[PET-OMat-S (machine-learned potential)] AgPtW2 (space group Pmm2, #25): minimum optical phonon frequency ω_min at the Γ point (imaginary modes negative) = 47.59 1/cm
[rev-vdW-DF2] Sn2BiTaO6 (space group Pmm2): atomic volume = 16.6 Å^3/atom
[LDA] GeSSe (space group P3m1, #156): atomic volume = 20.0 Å^3/atom
[r2SCAN] Pt2Si (diplatinum silicide) (space group I4/mmm, #139), -0.5% biaxial strain in the (001) plane: theoretical bandgap = 0.00 eV
[r2SCAN] NbS6SnTi (space group Cm, #8) (remark: doubtful): density of states within about 0.2 eV of the Fermi energy = 0.285 states/eV per atom
[PBEsol] Fe6NiPt (space group P4/mmm, #123): magnetic moment = 2.12 μB per atom
[SCAN] B2NP (space group P-6m2, #187) (remark: doubtful: it includes the strain energy of another functional's geometry): enthalpy of formation = 0.07 eV per atom
[PBEsol] AuCoVY (space group Amm2, #38): atomic volume = 18.3 Å^3/atom
[r2SCAN] SrTi2ZrO6 (space group P4/mmm) (remark: doubtful): magnetic moment = 0.00 μB per atom
[PBE] ordered WTe0.5Se1.5, two-dimensional structure (remark: doubtful): ionisation energy = 5.18 eV
[PBEsol0] ordered CdS0.75Te0.25 (space group P3m1, #156), -2.4% biaxial strain in the (0001) plane: theoretical minimum direct band gap = 0.886 eV
[PBEsol] NiNbO4 (space group Immm), on the lattice of FeNbO4: mean distance to the closest neighbouring atom = 1.977 Å, ⟨dNN⟩ (Ni site, 6-fold coordination) = 1.978 Å